r²SCAN gives Ru diffusion along the Σ3 (111)[1-10] symmetric tilt grain boundary in fcc Ir (remark: this method missed its lab check; not relaxed in its magnetic state) an energy change on segregation from the lowest-energy site in bulk Ir (negative if energetically favourable) of -0.03 eV.